wurtzite AlN (P63mc), Li on Al's site next to a vacancy of N, charge +2, spin 1/2, about Cs symmetry, nucleus: Al with 4 N at 1.89 to 1.90 Å, 2.87 Å from the atom with the most spin; PBEsol on HSE06 geometries (remark: the isotropic part lacks core polarization); ²⁷Al Fermi contact coupling A_iso 6.12 MHz; ²⁷Al anisotropic hyperfine constant b (A∥ = a + 2b) 0.41 MHz
gaseous Nb(NtBu)Br3, name: tribromo(tert-butylimido)niobium; binary-encounter-Bethe (BEB) theory on G0W0 levels//ωB97X-D3(BJ) (remark: not checked against measurements); total electron-impact ionization cross section Q_ion(70 eV) 30.8 Å²; total electron-impact ionization cross section Q_ion(100 eV) 29.3 Å²; total electron-impact ionization cross section Q_ion(200 eV) 22.6 Å²; total electron-impact ionization cross section Q_ion(500 eV) 13.0 Å²; total electron-impact ionization cross section Q_ion(1000 eV) 7.79 Å²
Ti on a Si site at the Si-terminated NiSi2(111)/O-terminated α-quartz SiO2(0001) coincidence interface, 1 solute per 0.88 nm², 7:4 surface unit cell match, twist angle 19.1°, SiO2 strain 2.4% and 2.4%; RPBE (remark: the same calculation in r2SCAN missed its lab check; an idealized interface, with no sites tried inside the SiO2; the partner has distorted; the conductor would break within itself first; the bare oxygen-rich face may have a lower form); Rice-Wang ΔW_sep per solute, solute retained on the cleaved NiSi2 surface (< 0 embrittling) -0.07 eV
dissociation of adsorbed CH3CH2I into adsorbed C2H5 and I on PF3-precovered Ir(111) (2.9 PF3 per nm²), slab cell with a surface area of 1.03 nm²; harmonic transition-state theory on rev-vdW-DF2 (remark: this method missed its lab check on clean surfaces' barriers); decadic logarithm of the forward rate coefficient in s⁻¹ at 200 °C 6.1; decadic logarithm of the forward rate coefficient in s⁻¹ at 300 °C 7.3; decadic logarithm of the forward rate coefficient in s⁻¹ at 400 °C 8.1; log10 of the reverse rate constant in s⁻¹ at 300 °C, per site at unit coverages -2.8
adsorbate-free GaAs(110), reaction SiH3(NiPr2) → SiH3* + NiPr2* (dissociative adsorption), in-plane supercell area 1.35 nm²; r2SCAN+rVV10; Bader charge of the reacting Ga atom at the transition state 0.93 e; Bader charge of the reacting As atom at the transition state -0.87 e; Bader charge of the reacting Si atom at the transition state 2.60 e; Bader charge of the reacting N atom at the transition state -1.26 e
HfZrO4 (Pc), C on O's site next to Sc on Hf's site, polar orthorhombic phase, Hf and Zr in alternate (001) planes, charge 0, spin 1/2, on the O site with 2 Hf and 1 Zr at a mean 2.11 Å, about C1 symmetry, nucleus: Hf with 6 O at 2.09 to 2.39 Å and 1 C at 2.23 Å, 2.23 Å from the atom with the most spin; HSE (remark: this charge is never the stable one); N↑ − N↓ in the atom's Voronoi cell 0.082 electrons; s-orbital spin population in the atom's PAW sphere 0.005 electrons; p-projected spin magnetization within the atom's PAW sphere 0.009 electrons; integrated d spin density inside the atomic PAW sphere 0.061 electrons
rearranged form of bare monoclinic HfO2(001), then modified (added HCl: 5.7 per nm²), recoil ejection of HfCl from the surface, outward normal recoil of the whole HfCl group, 5 Hf-O and 1 Hf-Cl bonds to the surface, Hf 2.21 Å below the highest atom, 1.06 nm² cell at 0 K; r²SCAN; mean length of its Hf–O bonds with the surface prior to the kick 2.13 Å; hafnium–chlorine bond length to the surface before the kick 2.58 Å; Hf–Cl distance inside the group before the recoil kick 2.58 Å; net Bader charge on the group before the kick 1.89 e; atoms-in-molecules (AIM) charge on the kicked Hf before the impulse 2.60 e; average Bader charge on the bonded Cl neighbours prior to recoil -0.67 e
BN (F-43m), N on B's site, charge +1, spin 1/2, about C3v symmetry, nucleus: N with 4 B at 1.55 to 1.57 Å, 2.4 Å from the atom with the most spin, mean of 3 alike; r2SCAN on HSE06 geometries (remark: in a test radical the isotropic part was over 25% off the all-electron value); a_iso(¹⁴N) 6.54 MHz; dipolar hyperfine coupling T of ¹⁴N (A∥ = A_iso + 2T) 1.47 MHz
additional F atom in a-W64B20N16, one supercell, top saddle on the easiest periodic (endless) path, surrounded by W at 2.02, 2.07, 2.31, 2.41 Å, no zero-point energy; r²SCAN (remark: not checked against measurements; a cell of the glass isn't fully settled; the settled glass's own saddles weren't calculated, which makes the barrier unsure; an unconverged hop may be higher; for H in metallic glasses such barriers are mostly above the measured ones; a learned potential made the glass); overall activation barrier per atom for permeation from F2 in the gas phase 0.49 eV
vapor-phase oxidative addition (OA) step MoBr4 + CH3CH2I → Mo(C2H5)Br4I; r2SCAN-D4//ωB97X-D3(BJ) (remark: the same calculation in ωB97M-V missed its lab check on transition metals' reaction enthalpies); 298 K reaction enthalpy 92.4 kJ mol⁻¹
amorphous GaZnO_x (Ga/Zn = 2/1), O atom (bonded to 2 Ga and 1 Zn; 3.76 Å from the defect) at interstitial H (charge +1; as a hydroxyl; nearest metals Ga at 2.5 Å, Ga at 2.6 Å, Ga at 2.7 Å, Zn at 2.9 Å and Ga at 2.9 Å); r²SCAN (remark: not checked against measurements; a learned potential made the glass; includes a lasting rearrangement of the glass; without the cell's charged background, about 0.2 eV higher per unit of positive charge; with the core hole its sign may differ); initial-state O 1s core-level binding energy shift relative to the O average in the defect-free film 0.27 eV; O 1s BE shift (initial state only, same atom, defective minus pristine) 0.15 eV
Zn(C2H5)2* dissociation into Zn(C2H5)* and C2H5* on Pt(111); rev-vdW-DF2 (remark: this method puts whole depositions too far uphill); reaction energy at infinite separation of the adsorbed species -1.33 eV
amorphous multicomponent oxide with In, Ga and Zn cations in a mole ratio of 2:1:3, Zn atom (bonded to 4 O; 3.78 Å from the defect) at an O vacancy holding two H (charge 0; as two H on metals; the missing O was bonded to 3 In and 1 Zn; nearest metals In at 2.0 Å, Zn at 2.3 Å, In at 2.5 Å, In at 2.5 Å and Zn at 2.6 Å); r²SCAN (remark: such values missed their lab check; a learned potential made the glass); C_Q (e²qQ/h) of ⁶⁷Zn -17.0 MHz; quadrupolar asymmetry 0.30
polar orthorhombic (Pca21) Hf0.5Zr0.5O2 with Be on 3.12% of the cation sites and compensating vacancies on 1.56% of the O sites, biaxially strained (-2%) (111) film, single Zr16Hf15BeO63 SQS, coherent polarization reversal, O-crossing path through Pbcm (cation planes traversed); HSE06 on r2SCAN+rVV10 geometries (remark: not checked against measurements); energy barrier to polarisation reversal, ΔE_b 148.1 meV per formula unit
GaSb (F-43m) with C on 1.56% of the Ga sites (2.7×10²⁰ cm⁻³), periodic array of neutral dopants, at the undoped r2SCAN+rVV10 lattice, no spin-orbit coupling; TASK on r2SCAN geometries (remark: not checked against measurements); ratio of doped to pristine conduction band velocity where E_F would lie with one electron per dopant, corrected for the array's zone folding 0.82; spectral weight retained by the unfolded CB at the energy that one electron per dopant would fill it to 86 %; C character of the conduction band at the Fermi level corresponding to one electron per dopant 2.3 %; percentage contribution of the replaced atom to the undoped conduction band, at the level it would fill to if each dopant gave one electron 0.8 %
surface reaction Al(Me-amd)* ⟶ Al* + Me-amd* on a Co(0001) slab, Me-amd: N,N'-dimethylacetamidinate; harmonic transition-state theory on r2SCAN+rVV10//rev-vdW-DF2 (remark: the same calculation in rev-vdW-DF2 missed its lab check on barriers); decadic logarithm of the forward rate coefficient in s⁻¹ at 200 °C -3.7; decadic logarithm of the forward rate coefficient in s⁻¹ at 300 °C -1.2; decadic logarithm of the forward rate coefficient in s⁻¹ at 400 °C 0.6; log10 of the reverse rate constant in s⁻¹ at 300 °C, per site at unit coverages 9.2
wurtzite GaN (P6_3mc, No. 186), chlorine interstitial defect (Cl(i)), charge state +1, free-carrier scattering neglected, defect concentration 1 × 10²⁰ cm⁻³, directionally averaged; r2SCAN + T-matrix and Boltzmann transport (remark: this method missed its lab check on dopants that give free carriers; the defect's scattering is probably a little low); lattice thermal conductivity at 300 K with a boundary scattering length of 20 nm 15.0 W/(m K); lattice thermal conductivity at 300 K with a boundary scattering length of 100 nm 29.4 W/(m K); lattice thermal conductivity at 300 K with a boundary scattering length of 1000 nm 45.1 W/(m K)
amorphous SiO2 with 4.1 OH per nm², N atom (in C11H24HfN3; bonded to 2 C and Hf; one of 2 alike) of reacted HfCp(NMe2)3 (turned into C11H24HfN3 (with H from the slab, on O)), coverage 0.69 per nm²; r2SCAN ΔSCF on r2SCAN+rVV10 geometries (remark: not checked against measurements; one small patch, and a learned potential made the glass; the surface is metastable, as it has a lower form; other products may be lower); N 1s core-level shift (CLS) vs. N bonded to 2 C and Hf in gas-phase CpHf(NMe2)3, averaged over 3 such atoms -0.08 eV; initial-state part of the N 1s shift relative to N bonded to 2 C and Hf in gaseous HfCp(NMe2)3, a mean over 3 such atoms 0.56 eV; screening part of the nitrogen 1s chemical shift, ref. N bound to 2 C and Hf in gaseous (C5H5)Hf(NMe2)3, averaged over 3 such atoms -0.64 eV
amorphous multicomponent oxide with In, Ga and Zn cations in a mole ratio of 2:3:1, Ga atom (bonded to 4 O at 1.82 to 1.87 Å), sample 6, generated by quenching, no defect introduced; r2SCAN with semicore states (remark: such values missed their lab check; a learned potential made the glass); ⁷¹Ga quadrupole coupling constant (C_Q) 12.8 MHz
TaN (Fm-3m, No. 225), unsupported (100) film with a thickness of 0.44 nm, made, number of atomic layers N = 2; PBEsol on rescaled r2SCAN geometries; density of states at the Fermi level 0.548 states/(eV atom)
amorphous In-Ga-Zn oxide (In:Ga:Zn = 3:2:1), Ga atom (bonded to 5 O at 1.86 to 2.05 Å), defect-free, quenched sample 4; r2SCAN with semicore states (remark: such values missed their lab check; a learned potential made the glass); ⁷¹Ga quadrupole coupling constant (C_Q) -22.2 MHz
amorphous InZnO_x (In/Zn = 1/3), O atom (bonded to 1 In and 3 Zn; 3.25 Å from the defect) at an O vacancy (charge +2; the missing O was bonded to 1 In and 3 Zn; nearest metals Zn at 2.3 Å, Zn at 2.3 Å, Zn at 2.5 Å, In at 2.5 Å and Zn at 3.1 Å); LAK on r2SCAN geometries (remark: such values missed their lab check; a learned potential made the glass; includes a lasting rearrangement of the glass); nuclear quadrupole coupling constant C_Q of ¹⁷O 2.07 MHz
Ta2C (P-3m1, No. 164), boron trapped by the tantalum vacancy, B coordination: 1 C + 4 Ta, vacancy E_f included, reference states: α-B (rhombohedral) and pure Ta; RPBE on rescaled r2SCAN geometries (remark: not checked against measurements); solution energy without ZPE correction 4.09 eV
isolated Pt adatom on strained Cu(100) (in-plane ε_xx = ε_yy = −1.5%); RPBE (remark: the same calculation in r2SCAN+rVV10 missed its lab check on metal adatoms); E_ads (vs. isolated atom, negative = bound) -4.364 eV
GaN (hexagonal, P63mc) with 2.78% Sn occupancy on the N site (1.2×10²¹ cm⁻³), neutral dopants on a regular lattice, r2SCAN cell of the dopant-free crystal, SOC off; TASK on r2SCAN geometries (remark: not checked against measurements); theoretical mean energy of the lowest minority-spin Sn p level in the gap (above the valence band edge) 1.50 eV; theoretical bottom of the lowest minority-spin Sn p level in the gap (above the valence band edge) 1.37 eV; theoretical top of the lowest minority-spin Sn p level in the gap (above the valence band edge) 1.66 eV; filling of the lowest minority-spin Sn p level in the gap 100 %; share on Sn of the lowest minority-spin Sn p level in the gap 35 %
WC (P-6m2, No. 187), WC-type, uniaxial tension along [0001], other stress components relaxed; r²SCAN (remark: not checked against measurements; approximate; only a few wavevectors were tested); σ_true at first loss of stability (by phonon softening) 83.8 GPa; tensile engineering strain at first instability 12.5 %
crystalline BaF2 (Fm-3m), etch reaction BaF2(s) + CO(g) → BaF2(CO)(g); rev-vdW-DF2//r2SCAN+rVV10 (remark: only r2SCAN+rVV10 has a lab check's verdict); total reaction energy per atom removed 3.45 eV
RuAl (Pm-3m), Bi on Al's site, rich limits set by the pure elements or spontaneous vacancies, ignoring other compounds; optB86b-vdW on r2SCAN geometries (remark: not checked against measurements); heat of solution of bulk bismuth at the Ru-rich limit 1.61 eV; heat of solution of bulk bismuth at the Al-rich limit 2.87 eV
a-HfO2-coated a-InGa3Zn2O8, Hf atom (bonded to 6 O at 2.04 to 2.21 Å; 4.6 Å from the defect's centre; 0.1 Å into the amorphous InGa3Zn2O8 from the interface) at an O vacancy with added N (charge +5; 0.3 Å into the amorphous InGa3Zn2O8 from the interface) in a stack; HSE (remark: one small model of the interface; includes a wider rearrangement of the stack; atoms move off their sites); q_Hf (IAO, ground state) 1.60 e
the first transition state in the aqueous cleavage of the Si-O bond of Si(OH)3-OH by H3PO4, 4 further explicit waters, etchant at 1 mol/L, associative path; at this point: Si-O forms; B3LYP-D4/C-PCM; Si-O bond distance (bond to the leaving group) 1.671 Å; absolute value of the imaginary frequency 137 cm-1; forming Si–O bond distance 2.230 Å; angle between the incoming and leaving groups at the reaction center 82 deg
diamond-cubic Ge, bismuth-vacancy complex (V(Ge)–Bi(Ge)), at the measured lattice, charge -2, spin 1/2, about Cs symmetry, nucleus: Ge with 4 Ge at 2.46 to 2.52 Å, 2.52 Å from the atom with the most spin, mean of 2 alike; PBEsol on HSE06 geometries (remark: probably depends on the cell's size; sensitive to the k-mesh); N↑ − N↓ in the atom's Voronoi cell 0.043 electrons
reaction W((CH3)3CN)2(N(CH3)2)2(g) + 3 H2(g) → W(s) + 4 HCN(g) + 8 CH4(g); ωB97M-V with measured sublimation enthalpies (remark: this method missed its lab check); ΔH(298 K) of reaction 0.86 eV